Calculations on a Ge-for-S substitution (Ge_{S}) in B1 PbS with r2SCAN+rVV10 yield a shortest Ge–Pb bond length, q = -1 of 2.87 Å, a displacement of Ge from the lattice site in charge state -1 of 0.01 Å, a shortest Ge–Pb bond length, q = -2 of 2.86 Å and a displacement of Ge from the lattice site in charge state -2 of 0.00 Å.